DFT results

bilayer of α-In2Se3 (fourfold side down) on α-In2Se3 (fourfold side up) midway between AcBbA BcCaB and AcBbA CaAbC stacking, under -4% biaxial strain, stacking listed bottom to top, anions in uppercase by r2SCAN+rVV10 (remark: not checked against measurements; a layer's own planes slip at some shifts, so it may keep its form only by symmetry) -> relative energy (AcBbA BcCaB stacking taken as zero) 15.35 meV per unit cell, d_int (distance between the layers' facing atomic planes) 3.311 angstrom